First-principles data

Compound, System, Method, Remark, Result
amorphous Ga-Zn-O with Ga:Zn = 1:2, "Zn atom (bonded to 4 O at 1.91 to 2.15 Å), quenched structure 5, no defects", HSE06 on r²SCAN geometries, "such values missed their lab check; a learned potential made the glass; the sign means little, as η is near 1", nuclear quadrupole coupling constant C_Q of ⁶⁷Zn 24.8 MHz
amorphous Ga-Zn-O with Ga:Zn = 1:1, "Zn atom (bonded to 5 O at 1.97 to 2.48 Å), quenched structure 7, no defects", r2SCAN, "such values missed their lab check; a learned potential made the glass; the sign means little, as η is near 1", nuclear quadrupole coupling constant C_Q of ⁶⁷Zn 14.7 MHz; electric field gradient asymmetry parameter 0.95
"amorphous mixed oxide of indium, gallium and zinc in the atomic proportions 2:1:3", "Zn atom (with a share of the trapped electrons; neighbours O at 2.01, 2.05 and 2.17 Å; nearest metal In at 2.77 Å; 4.71 Å from the defect) at interstitial H (charge -1; as a hydroxyl; nearest metals Zn at 2.2 Å, In at 2.4 Å, In at 2.6 Å, Zn at 2.7 Å and Zn at 2.8 Å)", r2SCAN, "such values missed their lab check; a learned potential made the glass; it may ionize in a larger cell; metals trap two of the electrons, and in HSE06 such forms are almost never as stable as charge +1", nuclear quadrupole coupling constant C_Q of ⁶⁷Zn 11.9 MHz; electric field gradient asymmetry parameter 0.66
amorphous Ga-Zn-O with Ga:Zn = 1:5, "Zn atom (bonded to 4 O; to 3 O without the defect; 2.67 Å from the defect) at interstitial H (charge -1; as a hydroxyl; nearest metals Zn at 2.4 Å, Ga at 2.4 Å, Zn at 2.5 Å, Zn at 2.7 Å and Zn at 2.7 Å)", LAK on r²SCAN geometries, "such values missed their lab check; a learned potential made the glass; metals trap two of the electrons, and in HSE06 such forms are almost never as stable as charge +1; includes a lasting rearrangement of the glass", nuclear quadrupole coupling constant C_Q of ⁶⁷Zn 19.7 MHz
"amorphous mixed oxide of indium, gallium and zinc in the atomic proportions 1:3:6", "Zn atom (with a share of the trapped electrons; neighbours O at 1.93, 2.02 and 2.12 Å; nearest metal Zn at 2.51 Å; 2.54 Å from the defect) at interstitial H (charge -1; as a hydroxyl; nearest metals Zn at 2.5 Å, Ga at 2.5 Å, Zn at 2.5 Å, Ga at 2.7 Å and Zn at 3.0 Å)", HSE06 on r²SCAN geometries, "such values missed their lab check; a learned potential made the glass; metals trap two of the electrons, and in HSE06 such forms are almost never as stable as charge +1; includes a lasting rearrangement of the glass", nuclear quadrupole coupling constant C_Q of ⁶⁷Zn -21.3 MHz; electric field gradient asymmetry parameter 0.26
amorphous In-Zn-O with In:Zn = 1:2, "Zn atom (bonded to 4 O at 1.90 to 2.25 Å), quenched structure 7, no defects", HSE06 on r²SCAN geometries, such values missed their lab check; a learned potential made the glass, nuclear quadrupole coupling constant C_Q of ⁶⁷Zn 39.6 MHz
amorphous In-Zn-O with In:Zn = 1:5, "Zn atom (bonded to 4 O; 3.24 Å from the defect) at an O vacancy holding one H (charge +1; as H on metal; the missing O was bonded to 4 Zn; nearest metals Zn at 1.9 Å, Zn at 2.0 Å, Zn at 2.0 Å, Zn at 2.6 Å and In at 3.0 Å)", HSE06 on r²SCAN geometries, "such values missed their lab check; a learned potential made the glass; the sign means little, as η is near 1", nuclear quadrupole coupling constant C_Q of ⁶⁷Zn -16.3 MHz
amorphous In-Ga-Zn oxide (In:Ga:Zn = 1:1:4), "Zn atom (bonded to 5 O; 3.87 Å from the defect) at an O vacancy holding two H (charge 0; as two H on metals; the missing O was bonded to 2 In and 2 Zn; nearest metals In at 2.0 Å, Zn at 2.1 Å, Zn at 2.2 Å, In at 2.9 Å and Ga at 3.1 Å)", r2SCAN, "such values missed their lab check; a learned potential made the glass; the sign means little, as η is near 1", nuclear quadrupole coupling constant C_Q of ⁶⁷Zn -28.6 MHz; electric field gradient asymmetry parameter 0.97
amorphous In-Zn oxide (In:Zn = 1:3), "Zn atom (bonded to 4 O; 3.88 Å from the defect) at interstitial H (charge +1; as a hydroxyl; nearest metals Zn at 2.4 Å, Zn at 2.4 Å, Zn at 2.5 Å, Zn at 2.5 Å and In at 3.0 Å)", HSE06 on r²SCAN geometries, such values missed their lab check; a learned potential made the glass; includes a lasting rearrangement of the glass, nuclear quadrupole coupling constant C_Q of ⁶⁷Zn -20.3 MHz
reduced-density amorphous InGaZnO4 (ρ = 5.24 g cm⁻³), "Zn atom (with a share of the trapped electrons; neighbours O at 1.89 and 1.95 Å; nearest metal Zn at 2.56 Å; 1.77 Å from the defect) at an O vacancy with one H 3.7 Å away (charge -1; as H on metal; the missing O was bonded to 1 In and 2 Zn; the metals nearest to the vacant site are In at 1.7 Å, Zn at 1.8 Å, Zn at 1.9 Å, Zn at 2.5 Å and Zn at 3.2 Å)", LAK on r²SCAN geometries, "such values missed their lab check; a learned potential made the glass; metals trap two of the electrons, and in HSE06 such forms are almost never as stable as charge +1", nuclear quadrupole coupling constant C_Q of ⁶⁷Zn 47.0 MHz; electric field gradient asymmetry parameter 0.33
"amorphous mixed oxide of indium, gallium and zinc in the atomic proportions 5:1:6", "Zn atom (with a share of the trapped electrons; neighbours O at 1.93, 1.95 and 2.40 Å; nearest metal Ga at 2.42 Å; 1.56 Å from the defect) at an O vacancy with one H 2.0 Å away (charge -1; as H on metal; the missing O was bonded to 1 In, 1 Ga and 1 Zn; the metals nearest to the vacant site are Zn at 1.6 Å, Ga at 1.7 Å, In at 2.3 Å, Zn at 3.4 Å and In at 3.4 Å)", r2SCAN, "such values missed their lab check; a learned potential made the glass; it may ionize in a larger cell; metals trap two of the electrons, and in HSE06 such forms are almost never as stable as charge +1", nuclear quadrupole coupling constant C_Q of ⁶⁷Zn 32.9 MHz; electric field gradient asymmetry parameter 0.36